HSE06 run on zinc-blende CdS (space group F-43m, cubic), Si(S) defect finished: r_min(Si–Cd), charge state q = -1 = 2.47 Å, distance of the Si atom from the lattice site, charge -1 = 0.09 Å